Formula & Case & Functional & Remark & Result \\
\hline
Si-Ge bond breaking by HF(aq) in SiGe modeled as a Si(GeH3)(OH)2-GeH3 cluster & 1 further explicit water, etchant at 1 mol/L, associative path & r2SCAN-D4/SMD//B3LYP-D4 & this method missed its lab check & ΔG of the reactant complex vs. separated reactants (25 °C) 16.0 kJ mol⁻¹; Gibbs free energy of the first transition state (Si-F bond formation and 2 H transfers) relative to the separated reactants at 25 °C 72.4 kJ mol⁻¹; ΔGIM relative to the sum of the isolated reactants (adduct intermediate, T = 25 °C) 50.9 kJ mol⁻¹; G(TS2) − G(separated reactants) for Si–Ge bond breaking with H transfer at 25 °C 67.4 kJ mol⁻¹; Gibbs free energy change from the separated reactants to the product complex at 25 °C -100.8 kJ mol⁻¹ \\
water attack on the Si-O bond of Si(CH2OH)(OH)2-OSiH3 that cleaves it with H3PO4 assistance, in aqueous solution (cluster model of a low-k dielectric or silane monolayer) & microsolvated by 3 extra waters, 1 mol/L etchant, associative route & r2SCAN-D4/SMD//B3LYP-D4 & this method missed its lab check & ΔG of the reactant complex vs. separated reactants (25 °C) -5.0 kJ mol⁻¹; ΔGIM relative to the sum of the isolated reactants (adduct intermediate, T = 25 °C) 54.4 kJ mol⁻¹; G(TS2) − G(separated reactants) for Si–O bond breaking with H transfer at 25 °C 59.4 kJ mol⁻¹; Gibbs free energy change from the separated reactants to the product complex at 25 °C 12.0 kJ mol⁻¹ \\
Si-H bond of Si(OH)3-H oxidized by aqueous H2O2 in the presence of F⁻ & stepwise oxidation mechanism, with 3 additional explicit waters, etchant as a preformed complex at 1 M & PBE0-D3(BJ)/SMD//B3LYP-D4 & this method missed its lab check & ΔG of the reactant complex vs. separated reactants (25 °C) -3.4 kJ mol⁻¹; Gibbs free energy of the first transition state (Si-O bond formation and 3 H transfers) relative to the separated reactants at 25 °C 74.5 kJ mol⁻¹; ΔGIM relative to the sum of the isolated reactants (adduct intermediate, T = 25 °C) 52.4 kJ mol⁻¹; G_rel of TS2 (H–O formation + Si–H scission + O–O scission + H transfer, 25 °C, zero at isolated reactants) 82.0 kJ mol⁻¹; Gibbs free energy change from the separated reactants to the product complex at 25 °C -442.8 kJ mol⁻¹ \\
water-induced Hf–O bond scission in aqueous Hf(OH)F2-OHf(OH)3 (a molecular model of HfO2) & neat H₂O, hydrolytic route, 3 added explicit H₂O & PBE0-D3(BJ)/SMD//B3LYP-D4 & this method missed its lab check; includes the metal's uptake of water; the metal may hold too few waters; forms with a further bridge, which can be much lower, were left out & ΔG of the reactant complex vs. separated reactants (25 °C) -102.1 kJ mol⁻¹; free energy change from the separate reactants to the Hf-O bond-breaking transition state at 25 °C -47.1 kJ mol⁻¹; Gibbs free energy change from the separated reactants to the product complex at 25 °C -67.8 kJ mol⁻¹ \\
OH⁻ etching of the Si-H bond of the Si(CH3)3-H cluster (model for H-rich SiC or SiCO) in water & microsolvated by 3 extra waters, 1 mol/L etchant, associative route & r2SCAN-D4/SMD//B3LYP-D4 & this method missed its lab check & ΔG of the reactant complex vs. separated reactants (25 °C) 30.9 kJ mol⁻¹; Gibbs free energy change at 25 °C from the separated reactants to transition state 1 (Si-O bond-forming step) 81.8 kJ mol⁻¹; Gibbs free energy of the first intermediate (adduct) relative to the separated reactants at 25 °C 71.6 kJ mol⁻¹; Gibbs energy of the Si–H cleavage transition state (TS2) at 25 °C measured from the reactants at infinite separation 78.0 kJ mol⁻¹; relative Gibbs energy ΔG of INT2 (bond cleaved, incoming group bound to the central atom, 25 °C, separated reactants as zero) 24.3 kJ mol⁻¹; Gibbs free energy change from the separated reactants to the product complex at 25 °C -75.3 kJ mol⁻¹ \\
hydrolytic Si–O scission aided by H3PO4(aq) in the Si(CH3)F2-OSiH3 cluster representing a low-k SiCOH dielectric & microsolvated by 3 extra waters, 1 mol/L etchant, associative route & LC-ωPBE-D3(BJ)/SMD//B3LYP-D4 & this method missed its lab check & ΔG of the reactant complex vs. separated reactants (25 °C) 22.4 kJ mol⁻¹; Gibbs free energy change at 25 °C from the separated reactants to transition state 1 (Si-O bond-forming step) 58.4 kJ mol⁻¹; Gibbs free energy of the first intermediate (adduct) relative to the separated reactants at 25 °C 48.4 kJ mol⁻¹; ΔG of the second intermediate vs. separated reactants (adduct, 25 °C) 54.0 kJ mol⁻¹; free energy of the third transition state (Si-O bond breaking with hydrogen transfer) with respect to the isolated reactants at 25 °C 54.5 kJ mol⁻¹; Gibbs free energy change from the separated reactants to the product complex at 25 °C 35.4 kJ mol⁻¹ \\
attack of H2SO4 on Sn(CH3)(OH)2-OSn(OH)2CH3 (a cluster representing a tin-oxo resist) that breaks the Sn–O bond in water & reactants plus 3 explicit H2O, preformed etchant complex conc. 1 M, incoming group attaches to the metal first & ωB97M-V/SMD//B3LYP-D4 & this method missed its lab check; includes the metal's uptake of water; the metal may hold too few waters; forms with a further bridge, which can be much lower, were left out & ΔG of the reactant complex vs. separated reactants (25 °C) -67.1 kJ mol⁻¹; Gibbs free energy change at 25 °C from the separated reactants to transition state 1 (Sn-O bond-forming step) -53.1 kJ mol⁻¹ \\
aqueous oxidation of the Si-Si bond of SiH(OSiH3)(SiH3)-SiH3 (a cluster model of silicon's native oxide) by H2O2 with F⁻ & stepwise oxidation mechanism, with 3 additional explicit waters, etchant as a preformed complex at 1 M & PBE0-D3(BJ)/SMD//B3LYP-D4 & this method missed its lab check & ΔG of the reactant complex vs. separated reactants (25 °C) 28.2 kJ mol⁻¹; relative Gibbs energy of TS1 (Si-O bond forming and H transfer, 25 °C, separated reactants taken as zero) 47.0 kJ mol⁻¹; ΔGIM relative to the sum of the isolated reactants (adduct intermediate, T = 25 °C) 46.9 kJ mol⁻¹; G(TS2) − G(separated reactants) for Si–O bond making, Si–Si and O–O bond breaking and H transfer at 25 °C 70.5 kJ mol⁻¹; Gibbs free energy change from the separated reactants to the product complex at 25 °C -478.5 kJ mol⁻¹ \\
the aqueous cleavage of the Ga-N bond of Ga(OH)F(H2O)-NHGa(OH)2(H2O) (a cluster model of GaN) by HCl & 3 further explicit waters, etchant at 1 mol/L, its parts already together, a path on which the metal first binds the new group & PBE0-D3(BJ)/SMD//B3LYP-D4 & this method missed its lab check; includes the metal's uptake of water; the metal may hold too few waters; forms with a further bridge, which can be much lower, were left out & ΔG of the reactant complex vs. separated reactants (25 °C) -26.1 kJ mol⁻¹; Gibbs free energy change at 25 °C from the separated reactants to transition state 1 (Ga-Cl bond-forming step) -11.5 kJ mol⁻¹; Gibbs energy with respect to the infinitely separated reactants of the intermediate with the bond intact and a new group other than water coordinated to the metal at 25 °C -48.3 kJ mol⁻¹; Gibbs energy of the Ga–N cleavage transition state (TS2) at 25 °C measured from the reactants at infinite separation 12.0 kJ mol⁻¹; Gibbs free energy change from the separated reactants to the product complex at 25 °C -59.9 kJ mol⁻¹ \\
aqueous cleavage of the Si-Ge bond of SiH2-Ge on an edge of a ten-atom cage cut from silicon and capped with H, as on a (100) face, with Si elsewhere (a cluster model of SiGe) by F⁻ & microsolvated by 3 extra waters, 1 mol/L etchant, associative route & ωB97M-V/C-PCM//B3LYP-D4 & this method missed its lab check & ΔG of the reactant complex vs. separated reactants (25 °C) 41.8 kJ mol⁻¹; Gibbs free energy change at 25 °C from the separated reactants to transition state 1 (Si-F bond-forming step) 49.5 kJ mol⁻¹; Gibbs free energy of the first intermediate (adduct) relative to the separated reactants at 25 °C 34.0 kJ mol⁻¹; relative Gibbs energy ΔG of INT2 (bond cleaved, incoming group bound to the central atom, 25 °C, separated reactants as zero) 40.8 kJ mol⁻¹; free energy of the third transition state (Si–O bond forming, hydrogen transfer) with respect to the isolated reactants at 25 °C 77.5 kJ mol⁻¹; Gibbs free energy change from the separated reactants to the product complex at 25 °C -6.4 kJ mol⁻¹ \\
Si-C bond-breaking step in wet etching of low-k SiCOH (modeled by the Si(OH)3-CH3 cluster) by aqueous HF2⁻ & 1 further explicit water, etchant at 1 mol/L, associative path & DLPNO-CCSD(T)/CBS//B3LYP-D4 plus ωB97M-V/SMD solvation & this method missed its lab check; with so few waters the separated reactants lie too high, so the etchant seems too reactive & ΔG of the reactant complex vs. separated reactants (25 °C) 8.8 kJ mol⁻¹; Gibbs free energy change at 25 °C from the separated reactants to transition state 1 (Si-F bond-forming step) 57.2 kJ mol⁻¹; ΔGIM relative to the sum of the isolated reactants (adduct intermediate, T = 25 °C) 39.8 kJ mol⁻¹; G(TS2) − ΣG(isolated reactants) for Si–C bond breaking with H transfer at 25 °C 152.3 kJ mol⁻¹; Gibbs free energy change from the separated reactants to the product complex at 25 °C -85.0 kJ mol⁻¹ \\
wet chemical oxidation of the Si-Ge bond in SiGe (cluster model SiH2(GeH3)-GeH3) by aqueous H2O2 & 1 mol/L etchant, direct one-step oxidation, no extra explicit H2O & ωB97M-V/C-PCM//B3LYP-D4 & this method missed its lab check & ΔG of the reactant complex vs. separated reactants (25 °C) 34.4 kJ mol⁻¹; Gibbs free energy of the transition state (Si–O and Ge–O formation, Si–Ge and O–O cleavage) relative to the separated reactants at 25 °C 173.5 kJ mol⁻¹; Gibbs free energy change from the separated reactants to the product complex at 25 °C -402.2 kJ mol⁻¹ \\